Computed values

## La in place of Hf paired with a vacancy of O at the 180° domain wall on (100) in polar orthorhombic (Pca21) HfO2, with the tetragonal pattern reversed and the polar layers in register, charge +1, defect at (0, 0, 0) and (0.25, -0.25, -0.25) of the non-polar parent's cell, 3-fold O site, one defect per 51 Å² of wall
r2SCAN+rVV10 results
remark: not checked against measurements; uncorrected for its images' field, which can attract the wall
magnitude of the defect energy difference between the two domains: 0.251 eV

## vacancy of O at the head-to-tail 90° domain wall on (011) in polar orthorhombic (Pca21) HfO2, a twin that exchanges b and c, by the operation (a,c,b), charge +2, defect at (0.25, 0.75, 0.75) of the non-polar parent's cell, 3-fold O site, one defect per 74 Å² of wall
PBEsol on r2SCAN+rVV10 geometries results
remark: not checked against measurements; the periodic cell distorts the wall's potential step; uncorrected for its images' field, which can attract the wall
magnitude of the defect energy difference between the two domains: 0.000 eV

## a proton bound to O at the 180° domain wall on (100) in polar orthorhombic (Pca21) HfO2, with the tetragonal pattern kept and the polar layers in register, charge +1, defect at (0.25, 0.75, 0.25) of the non-polar parent's cell, 3-fold O site, one defect per 51 Å² of wall
HSE06 on r2SCAN+rVV10 geometries results
remark: not checked against measurements; uncorrected for its images' field, which can attract the wall
magnitude of the defect energy difference between the two domains: 0.007 eV

## yttrium substituted for hafnium and complexed with one oxygen vacancy at the head-to-tail 90° (011) domain boundary in orthorhombic Hf₀.₅Zr₀.₅O₂ (space group Pca21), a twin that exchanges b and c, by the operation (a,c,b), cations ordered in planes that alternate along a, charge +1, defect at (0, 0, 0) and (0.25, -0.25, -0.25) of the non-polar parent's cell, 3-fold O site, one defect per 75 Å² of wall
PBEsol on r2SCAN+rVV10 geometries results
remark: not checked against measurements; the periodic cell distorts the wall's potential step; uncorrected for its images' field, which can attract the wall
magnitude of the defect energy difference between the two domains: 0.000 eV

## La_Zr at the 180° domain wall on (010) in polar orthorhombic ZrO₂ (space group Pca2_1), tetragonal mode in phase across the wall, in-register polar layers, -1 charge state, defect position (0, 0, 0) in nonpolar parent cell units, one defect every 54 Å² of wall
PBEsol on r2SCAN+rVV10 geometries results
remark: not checked against measurements; uncorrected for its images' field, which can attract the wall
magnitude of the defect energy difference between the two domains: 0.000 eV

## lanthanum substituting for aluminum at the 180-degree domain wall on (11-20) in wurtzite AlN, armchair IDB, q = 0, 107 Å² of boundary per defect
r2SCAN+rVV10 results
remark: not checked against measurements
magnitude of the defect energy difference between the two domains: 0.000 eV

## Al_Hf–V_O complex at the 180° (100) domain wall in orthorhombic Pca2_1 HfO₂, with the tetragonal pattern reversed and the polar layers in register, charge +1, defect at (0, 0, 0) and (0.25, -0.25, 0.25) of the non-polar parent's cell, 3-fold O site, one defect per 51 Å² of wall
PBEsol on r2SCAN+rVV10 geometries results
remark: not checked against measurements; the defect changes its form as the wall passes; uncorrected for its images' field, which can attract the wall
magnitude of the defect energy difference between the two domains: 0.018 eV

## Gd in place of Hf paired with a vacancy of O at the 180° domain wall on (010) in polar orthorhombic (Pca21) Hf0.5Zr0.5O2, with the tetragonal pattern kept and the polar layers in register, cations ordered in planes that alternate along c, charge +1, defect at (0, 0, 0) and (0.25, -0.25, 0.25) of the non-polar parent's cell, 3-fold O site, one defect per 53 Å² of wall
r2SCAN on r2SCAN+rVV10 geometries results
remark: not checked against measurements; uncorrected for its images' field, which can attract the wall
magnitude of the defect energy difference between the two domains: 0.073 eV

## sulfur substituting for nitrogen at the 180-degree domain wall on (10-10) in wurtzite AlN, IDB*-type inversion domain wall (zigzag), defect in the +1 charge state, areal defect density 1/93 Å⁻²
r2SCAN on r2SCAN+rVV10 geometries results
remark: not checked against measurements; uncorrected for its images' field, which can attract the wall
magnitude of the defect energy difference between the two domains: 0.000 eV

## yttrium substituted for hafnium and complexed with one oxygen vacancy at the head-to-tail 90° (011) domain boundary in orthorhombic HfO₂ (space group Pca21), a twin that exchanges b and c, by the operation (a,c,b), charge +1, defect at (0.5, 0, 0.5) and (0.25, -0.25, 0.75) of the non-polar parent's cell, 3-fold O site, one defect per 74 Å² of wall
LDA on r2SCAN+rVV10 geometries results
remark: not checked against measurements; the periodic cell distorts the wall's potential step; uncorrected for its images' field, which can attract the wall
magnitude of the defect energy difference between the two domains: 0.124 eV

## Al_Hf–V_O complex at the 180° (100) domain wall in orthorhombic Pca2_1 Hf₀.₅Zr₀.₅O₂, wall reversing the tetragonal pattern but preserving polar-layer alignment, cations ordered in alternating c planes, one defect pair per 51 Å² of wall, overall charge +1, nonpolar parent-cell positions (0, 0, 0) and (0.25, -0.25, -0.25), oxygen site with 3-fold coordination
HSE06 on r2SCAN+rVV10 geometries results
remark: not checked against measurements; the defect partly reverses its neighbours; the defect changes its form as the wall passes; uncorrected for its images' field, which can attract the wall
magnitude of the defect energy difference between the two domains: 0.579 eV

## Y in place of Zr paired with a vacancy of O at the 180° domain wall on (010) in polar orthorhombic (Pca21) ZrO2, with the tetragonal pattern reversed and the polar layers in register, which is locally Pbca, charge +1, defect at (0, 0, 0) and (-0.25, -0.25, 0.25) of the non-polar parent's cell, 3-fold O site, one defect per 54 Å² of wall
r2SCAN on r2SCAN+rVV10 geometries results
remark: not checked against measurements; uncorrected for its images' field, which can attract the wall; the defect changes its form as the wall passes
magnitude of the defect energy difference between the two domains: 0.000 eV

## V_O at the 180° (100) DW in polar o-phase Hf₀.₅Zr₀.₅O₂ (Pca2_1), with the tetragonal pattern reversed and the polar layers in register, cations ordered in planes that alternate along c, charge +2, defect at (0.25, 0.75, 0.25) of the non-polar parent's cell, 3-fold O site, one defect per 51 Å² of wall
PBEsol on r2SCAN+rVV10 geometries results
remark: not checked against measurements; uncorrected for its images' field, which can attract the wall
magnitude of the defect energy difference between the two domains: 0.011 eV

## Gd in place of Hf at the 180° domain wall on (100) in polar orthorhombic (Pca21) HfO2, with the tetragonal pattern kept and the polar layers in register, charge -1, defect at (0.5, 0, 0.5) of the non-polar parent's cell, one defect per 51 Å² of wall
r2SCAN on r2SCAN+rVV10 geometries results
remark: not checked against measurements; uncorrected for its images' field, which can attract the wall
magnitude of the defect energy difference between the two domains: 0.002 eV

## N substituting for O at a (011)-oriented head-to-tail 90° domain wall in ferroelectric orthorhombic HfO₂ (Pca21), a twin that exchanges b and c, by the operation (a,c,b), charge -1, defect at (0.25, 0.75, 0.25) of the non-polar parent's cell, O site 3-fold in one domain and 4-fold in the other, one defect per 74 Å² of wall
PBEsol on r2SCAN+rVV10 geometries results
remark: not checked against measurements; the periodic cell distorts the wall's potential step; uncorrected for its images' field, which can attract the wall
magnitude of the defect energy difference between the two domains: 0.368 eV

## Si in place of Hf at the head-to-tail 90° domain wall on (011) in polar orthorhombic (Pca21) HfO2, a twin that exchanges b and c, by the operation (a,c,b), charge 0, defect at (0, 0, 0) of the non-polar parent's cell, one defect per 74 Å² of wall
LDA on r2SCAN+rVV10 geometries results
remark: not checked against measurements
magnitude of the defect energy difference between the two domains: 0.000 eV

## La_Hf at the 180° domain wall on (010) in polar orthorhombic Hf₀.₅Zr₀.₅O₂ (space group Pca2_1), with the tetragonal pattern kept and the polar layers in register, cations ordered in planes that alternate along c, at -2% biaxial strain across the polar axis, charge -1, defect at (0, 0, 0) of the non-polar parent's cell, one defect per 53 Å² of wall
r2SCAN+rVV10 results
remark: not checked against measurements; the periodic cell distorts the wall's potential step; uncorrected for its images' field, which can attract the wall
magnitude of the defect energy difference between the two domains: 0.021 eV

## Al_Zr–V_O complex at the 180° (100) domain wall in orthorhombic Pca2_1 ZrO₂, with the tetragonal pattern reversed and the polar layers in register, charge +1, defect at (0, 0, 0) and (0.25, -0.25, -0.25) of the non-polar parent's cell, 3-fold O site, one defect per 51 Å² of wall
LDA on r2SCAN+rVV10 geometries results
remark: not checked against measurements; the defect partly reverses its neighbours; the defect changes its form as the wall passes; uncorrected for its images' field, which can attract the wall
magnitude of the defect energy difference between the two domains: 0.288 eV

## Si_Hf at the 180° domain wall on (100) in polar orthorhombic Hf₀.₅Zr₀.₅O₂ (space group Pca2_1), with the tetragonal pattern reversed and the polar layers in register, cations ordered in planes that alternate along c, charge 0, defect at (0, 0, 0) of the non-polar parent's cell, one defect per 51 Å² of wall
r2SCAN+rVV10 results
remark: not checked against measurements; the defect partly reverses its neighbours
magnitude of the defect energy difference between the two domains: 0.018 eV

## Sr_Zr at the 180° domain wall on (010) in polar orthorhombic ZrO₂ (space group Pca2_1), tetragonal mode in phase across the wall, in-register polar layers, -2 charge state, defect position (0, 0, 0) in nonpolar parent cell units, one defect every 54 Å² of wall
PBEsol on r2SCAN+rVV10 geometries results
remark: not checked against measurements; the periodic cell distorts the wall's potential step; uncorrected for its images' field, which can attract the wall
magnitude of the defect energy difference between the two domains: 0.000 eV

## Sr_Hf–V_O complex at the 180° (100) domain wall in orthorhombic Pca2_1 HfO₂, with the tetragonal pattern reversed and the polar layers in register, charge 0, defect at (0, 0, 0) and (0.25, -0.25, 0.25) of the non-polar parent's cell, 3-fold O site, one defect per 51 Å² of wall
r2SCAN on r2SCAN+rVV10 geometries results
remark: not checked against measurements
magnitude of the defect energy difference between the two domains: 0.011 eV

## strontium substituting for aluminum at the 180-degree domain wall on (11-20) in wurtzite AlN, armchair IDB, q = -1, 107 Å² of boundary per defect
r2SCAN on r2SCAN+rVV10 geometries results
remark: not checked against measurements; uncorrected for its images' field, which can attract the wall
magnitude of the defect energy difference between the two domains: 0.000 eV

## V_O at the 180° (100) DW in polar o-phase ZrO₂ (Pca2_1), with the tetragonal pattern reversed and the polar layers in register, charge 0, defect at (0.25, 0.75, 0.25) of the non-polar parent's cell, 3-fold O site, one defect per 51 Å² of wall
r2SCAN+rVV10 results
remark: not checked against measurements
magnitude of the defect energy difference between the two domains: 0.000 eV

## N in place of O at the 180° domain wall on (100) in polar orthorhombic (Pca21) ZrO2, with the tetragonal pattern reversed and the polar layers in register, charge -1, defect at (0.25, 0.75, 0.25) of the non-polar parent's cell, 3-fold O site, one defect per 51 Å² of wall
r2SCAN+rVV10 results
remark: not checked against measurements; uncorrected for its images' field, which can attract the wall
magnitude of the defect energy difference between the two domains: 0.000 eV

## Ce_Hf at the 180° domain wall on (100) in polar orthorhombic HfO₂ (space group Pca2_1), tetragonal mode in phase across the wall, in-register polar layers, 0 charge state, defect position (0, 0, 0) in nonpolar parent cell units, one defect every 51 Å² of wall
r2SCAN on r2SCAN+rVV10 geometries results
remark: not checked against measurements
magnitude of the defect energy difference between the two domains: 0.005 eV

## N substituting for O at a (011)-oriented head-to-tail 90° domain wall in ferroelectric orthorhombic Hf₀.₅Zr₀.₅O₂ (Pca21), a twin that exchanges b and c, by the operation (a,c,b), cations ordered in planes that alternate along a, charge -1, defect at (0.25, 0.75, 0.75) of the non-polar parent's cell, 3-fold O site, one defect per 75 Å² of wall
r2SCAN on r2SCAN+rVV10 geometries results
remark: not checked against measurements; the periodic cell distorts the wall's potential step; uncorrected for its images' field, which can attract the wall
magnitude of the defect energy difference between the two domains: 0.002 eV

## Ta in place of Hf at the 180° domain wall on (100) in polar orthorhombic (Pca21) HfO2, with the tetragonal pattern kept and the polar layers in register, charge +1, defect at (0, 0, 0) of the non-polar parent's cell, one defect per 51 Å² of wall
r2SCAN+rVV10 results
remark: not checked against measurements; uncorrected for its images' field, which can attract the wall
magnitude of the defect energy difference between the two domains: 0.004 eV

## proton bound to oxygen at the 180-degree domain wall on (100) in polar orthorhombic (Pca21) ZrO₂, defect of charge +1 at the 3-coordinated O site (0.25, 0.75, 0.25) in paraelectric parent coordinates, one per 51 Å² of wall, tetragonal pattern unreversed, polar layers unshifted
HSE06 on r2SCAN+rVV10 geometries results
remark: not checked against measurements; uncorrected for its images' field, which can attract the wall
magnitude of the defect energy difference between the two domains: 0.008 eV